HSE06 (relaxed in HSE06) predicts that (H<sub>2</sub>)_i in a-Ga<sub>2</sub>O<sub>3</sub> (void-adjacent sites (mean), Fermi energy at the CB minimum, w.r.t. H<sub>2</sub> gas) (remark: a learned potential made the glass; not checked against measurements) has a formation energy E<sub>f</sub> of the intact H<sub>2</sub> molecule with charge 0 of 0.22 eV. HISS predicts that one N atom replacing one O atom in amorphous In-Ga-Zn oxide (In:Ga:Zn atomic ratio 5:1:6) (O site originally coordinated by two Zn (2.02, 2.03 Å) and two In (2.17, 2.19 Å), Fermi level at the CBM, relative to ½N<sub>2</sub> and ½O<sub>2</sub>) (remark: a learned potential made the glass; not checked against measurements, and a related check on crystals missed; a single hole may be bound too weakly; one site in one model) has an E<sub>form</sub>, charge state 0 of 4.91 eV. HISS gives a Si vacancy near the SiO<sub>2</sub>/4H-SiC interface, with SiO<sub>2</sub> on both polar faces (0.7 Å into the 4H-SiC from interface 1, the Si face, (0001), of 4H-SiC against SiO2, at a site bonded to 3 C + 1 O, Fermi level at the VBM of 4H-SiC, against Si) (remark: one site in one model; not converged with the cell's size; not checked against measurements) an E<sub>form</sub>(q = -2) of 12.76 eV, an E<sub>form</sub>(q = -3) of 16.00 eV and an E<sub>form</sub>(q = -4) of 19.98 eV. optB88-vdW//rev-vdW-DF2 gives cyclo[CCCH2CHCHCHCH2CH] adsorbed on Rh(111) (remark: the same calculation in rev-vdW-DF2 missed its lab check) a formation energy (reference species: CH<sub>4</sub>(g), H<sub>2</sub>(g)) of 7.19 eV. DFT (r2SCAN) predicts that a near-interface V_Si in the Si(001)/SiO<sub>2</sub> system, interface model 3 (in Si, d = 4.8 Å from interface 2, site CN = 4 (Si), E<sub>F</sub> − E<sub>V</sub>(Si) = 0, referenced to Si) (remark: one site in one model; a nearby site is lower; a lower state of another sort isn't counted; the defect moves or rebonds away from this site; the carrier is trapped on other atoms nearby; not converged with the cell's size; not checked against measurements) has an E<sub>form</sub>(q = -2) of 4.57 eV. optB88-vdW//rev-vdW-DF2 predicts that BH adsorbed on the W (110) facet (remark: the same calculation in rev-vdW-DF2 missed its lab check) has a formation energy (reference species: BH<sub>3</sub>(g), H<sub>2</sub>(g)) of -1.80 eV. RPBE//rev-vdW-DF2 gives Mo/N-terminated β-Mo<sub>2</sub>N(001) with adsorbed CH<sub>2</sub>CC (remark: the same calculation in rev-vdW-DF2 missed its lab check; the program warned about an electronic state) a formation energy (reference species: CH<sub>4</sub>(g), H<sub>2</sub>(g)) of 3.56 eV. HSE06 (relaxed in HSE06) predicts that one F atom replacing one O atom in amorphous In-Ga-Zn oxide (In:Ga:Zn atomic ratio 2:1:1) (site mean, E<sub>F</sub> set to the CBM, μ values = ½E(F<sub>2</sub>) and ½E(O<sub>2</sub>)) (remark: a learned potential made the glass; not checked against measurements; some sites trap no further electrons) has an E<sub>form</sub>, charge state +1 of -0.82 eV. rev-vdW-DF2 gives CHCC/Al<sub>3</sub>Sc(111) with mixed Al/Sc termination (remark: this method missed its lab check) a formation energy (reference species: CH<sub>4</sub>(g), H<sub>2</sub>(g)) of 4.19 eV. rev-vdW-DF2 gives atomic H adsorbed on Al/Ni-terminated NiAl(110) precovered with 6.4 CN per nm² (supercell area of 0.94 nm²) (remark: this method missed its lab check on clean surfaces) a formation energy referenced to gas-phase H<sub>2</sub> of -0.10 eV and a change in E<sub>ads</sub> with respect to the pristine surface (positive = less strongly bound) of 0.21 eV. optB88-vdW//rev-vdW-DF2 gives COOH on the Si-terminated (111) surface of C54-phase TiSi<sub>2</sub> (remark: the same calculation in rev-vdW-DF2 missed its lab check) an E<sub>form</sub> (ref. H<sub>2</sub>O(g), CH<sub>4</sub>(g), H<sub>2</sub>(g)) of 1.64 eV. r2SCAN+rVV10//rev-vdW-DF2 gives cyclo[CCCHCHCH](ads) on Mo(110) (remark: the same calculation in rev-vdW-DF2 missed its lab check) a formation energy (reference species: CH<sub>4</sub>(g), H<sub>2</sub>(g)) of 4.63 eV. HSE06 (relaxed in HSE06) predicts that interstitial O in amorphous InGaZnO4 of low density (5.24 g/cm³) (at a site where it rests at charge 0 as a peroxide ion, with O bonded to Ga at 1.99 Å, In at 2.21 Å, and O bonded to Zn at 2.07 Å, In at 2.25 Å, Zn at 2.29 Å, Fermi level at the conduction band minimum, against ½O2) (remark: a learned potential made the glass; not checked against measurements, and a related check on crystals missed; one site in one model; includes a lasting rearrangement of the glass) has an E<sub>form</sub>, charge state -2 of -1.53 eV. DFT (PBEsol) gives Ru_ad on hcp Ru(10-12) (in a larger cell of 128 sites, ideal cut, lowest-energy termination) (remark: not checked against measurements) an E^f with respect to bulk of 0.52 eV. hybrid DFT (HSE06) gives O-vacancy defect near the interface of an amorphous La<sub>2</sub>O<sub>3</sub> film on amorphous HfO<sub>2</sub> (depth 3.5 Å from interface 2 into amorphous La<sub>2</sub>O<sub>3</sub>, site bonded to 4 La, E<sub>F</sub> at VBM(a-La<sub>2</sub>O<sub>3</sub>), relative to gas-phase O<sub>2</sub> molecules) (remark: one site in one model; not checked against measurements) an E<sub>form</sub>(q = +1) of 2.40 eV. HISS gives interstitial fluorine in amorphous indium gallium oxide (In:Ga = 3:1) (site where it relaxes to a fluoride ion in charge state -1, F coordinated to two In atoms at 2.12 and 2.21 Å, E<sub>F</sub> at the CBM, relative to ½F<sub>2</sub>) (remark: a learned potential made the glass; not checked against measurements; one site in one model) an E<sub>form</sub>, charge state -1 of -3.53 eV. optB88-vdW//rev-vdW-DF2 predicts that IrO(CH<sub>2</sub>CHCH<sub>2</sub>) adsorbed on the Ir (111) facet (remark: the same calculation in rev-vdW-DF2 missed its lab check) has a ΔE<sub>form</sub> (ref. Ir(s), CH<sub>4</sub>(g), H<sub>2</sub>O(g), H<sub>2</sub>(g)) of 3.38 eV. r2SCAN+rVV10//rev-vdW-DF2 gives SiHCH3 adsorbed on Si-terminated tetragonal WSi2(112) (remark: the same calculation in rev-vdW-DF2 missed its lab check) an E<sub>form</sub> (ref. CH<sub>4</sub>(g), SiH<sub>4</sub>(g), H<sub>2</sub>(g)) of -0.58 eV. r2SCAN+rVV10//rev-vdW-DF2 gives TaI2 adsorbed on N-terminated ε-TaN(10-11) (remark: the same calculation in rev-vdW-DF2 missed its lab check; some starts fell apart, so it may be short-lived) a formation energy relative to Ta(s), HI(g) and H<sub>2</sub>(g) of -4.10 eV. optB88-vdW//rev-vdW-DF2 predicts that atomic C adsorbed on Ni-terminated δ-Ni2Si(100) (axes b < a < c) (remark: the same calculation in rev-vdW-DF2 missed its lab check) has a formation energy (reference species: CH<sub>4</sub>(g), H<sub>2</sub>(g)) of 2.58 eV. rev-vdW-DF2 gives Si-terminated NbSi<sub>2</sub>(10-12) slab with adsorbed cyclo[CH(Si)CHCHCHCH] (remark: this method missed its lab check) an E<sub>form</sub> (ref. SiH<sub>4</sub>(g), CH<sub>4</sub>(g), H<sub>2</sub>(g)) of 4.51 eV. RPBE//rev-vdW-DF2 predicts that Ti(CH<sub>3</sub>NCH<sub>2</sub>)/Ti<sub>5</sub>Si<sub>3</sub>(0001) with mixed Si/Ti termination (remark: the same calculation in rev-vdW-DF2 missed its lab check; its magnetic state may differ from rev-vdW-DF2's) has a ΔE<sub>form</sub> (ref. Ti(s), CH<sub>4</sub>(g), NH<sub>3</sub>(g), H<sub>2</sub>(g)) of 1.26 eV. DD-PBE0 gives an interstitial N2 molecule in amorphous In-Ga-Zn oxide (In:Ga:Zn = 4:1:1) (at a site beside a void where it rests at charge 0 as an N2 molecule, with N bonded to In at 2.41 Å, and N bonded to no metal, Fermi level at the conduction band minimum, against N2 gas) (remark: a learned potential made the glass; not checked against measurements; without dispersion; one site in one model) an E<sub>form</sub>, charge state 0 of 1.01 eV. RPBE//rev-vdW-DF2 predicts that cyclo[CH2CH2CHCHCH2CHCHCH] adsorbed on Al/Ir-terminated IrAl(110) (remark: the same calculation in rev-vdW-DF2 missed its lab check) has a formation energy (reference species: CH<sub>4</sub>(g), H<sub>2</sub>(g)) of 9.87 eV. HISS predicts that N on O's site in amorphous In-Ga-Zn oxide (In:Ga:Zn = 2:1:2) (at an O site originally bonded to Zn at 1.98 Å, In at 2.08 Å, In at 2.09 Å, Fermi level at the conduction band minimum, against ½N2 and ½O2) (remark: a learned potential made the glass; not checked against measurements, and a related check on crystals missed; one site in one model) has an E<sub>form</sub>, charge state +1 of 6.02 eV and an E<sub>form</sub>, charge state -1 of 3.75 eV. hybrid DFT (HSE06) gives O-site N in amorphous In-Zn mixed oxide ([In]:[Zn] = 1:2) (O site, pre-defect bonds to Zn of 1.86/1.90/1.90 Å, E<sub>F</sub> = E<sub>C</sub>, vs. ½N<sub>2</sub> and ½O<sub>2</sub>) (remark: a learned potential made the glass; not checked against measurements, and a related check on crystals missed; a single hole may be bound too weakly; one site in one model) an E<sub>form</sub>, charge state 0 of 4.51 eV. hybrid DFT (HSE06) predicts that O-vacancy defect near the interface of an amorphous Al<sub>2</sub>O<sub>3</sub> film on amorphous SiO<sub>2</sub> (depth 5.2 Å from interface 1 into amorphous Al<sub>2</sub>O<sub>3</sub>, site bonded to 4 Al, E<sub>F</sub> at VBM(a-Al<sub>2</sub>O<sub>3</sub>), relative to gas-phase O<sub>2</sub> molecules) (remark: one site in one model; not checked against measurements) has an E<sub>form</sub>(q = 0) of 6.78 eV and an E<sub>form</sub>(q = -1) of 12.11 eV. DD-PBE0 predicts that O-site F in amorphous In-Zn mixed oxide ([In]:[Zn] = 5:1) (n-type limit (E<sub>F</sub> at the CBM), chemical potentials set by ½F<sub>2</sub> and ½O<sub>2</sub>, original first shell of the O site: Zn at 1.90 Å, In at 2.09 and 2.22 Å) (remark: a learned potential made the glass; not checked against measurements; one site in one model) has an E<sub>form</sub>, charge state +1 of -1.75 eV. hybrid DFT (HSE06) predicts that a vacant O site near the interface of orthorhombic-phase Hf<sub>0.5</sub>Zr<sub>0.5</sub>O<sub>2</sub>(100) on amorphous SiO<sub>2</sub> (3.3 Å into the amorphous SiO2 from interface 2, at a site bonded to 2 Si, Fermi level at the VBM of orthorhombic Hf0.5Zr0.5O2, against O2 molecules) (remark: one site in one model; not checked against measurements) has an E<sub>form</sub>(q = +2) of 2.50 eV, an E<sub>form</sub>(q = +1) of 4.68 eV and an E<sub>form</sub>(q = 0) of 5.48 eV. DFT (r2SCAN) predicts that interstitial O near the interface of amorphous SiO2 on amorphous InGaZnO4 (0.4 Å into the amorphous InGaZnO4 from interface 2, bonded to 1 O + 1 Si at charge +1, bonded to 1 Si + 1 Zn at charge -2, Fermi level at the VBM of amorphous InGaZnO4, against O2 molecules) (remark: one site in one model; the defect moves or rebonds away from this site; not checked against measurements) has an E<sub>form</sub>(q = 0) of 1.08 eV and an E<sub>form</sub>(q = -1) of 1.97 eV. rev-vdW-DF2 gives cyclo[C(CH2CH3)(SiI)CHCHCHCH] adsorbed on Si-terminated NiSi2(111) (remark: this method missed its lab check) a formation energy ΔE<sub>f</sub> with respect to gaseous CH<sub>4</sub>, SiH<sub>4</sub>, HI and H<sub>2</sub> of 4.91 eV. DD-PBE0 predicts that O-site Cl in amorphous In-Zn mixed oxide ([In]:[Zn] = 2:1) (replacing O that was bonded to In at 2.10, 2.18, 2.26 and 2.26 Å, Fermi energy at the conduction band edge, with respect to ½Cl<sub>2</sub> and ½O<sub>2</sub>) (remark: a learned potential made the glass; not checked against measurements; one site in one model; the ion has left its site, so it's more like an interstitial near a neutral vacancy) has an E<sub>form</sub>, charge state -1 of 2.47 eV.